{"compound": "SrCaMnSeO6", "space_group": "I-4, tetragonal", "method": "r²SCAN", "remark": "not the ground state; doubtful: the cell and its end members may not have kept one structure", "energy of mixing from Sr2MnSeO6 and Ca2MnSeO6 in the I4/m structure [meV/atom]": 7.439}